Computed values

| Formula | Symmetry | experiment | Method | Compression modulus [GPa] |
|---|---|---|---|---|
| vanadium pentoxide | P4/nmm | V2O5 (Pmmn): bulk modulus = 50 GPa | DFT (r2SCAN) | 54 |
| Zr3Os2Cd2 | I4/mmm | - | DFT (r2SCAN) | 124 |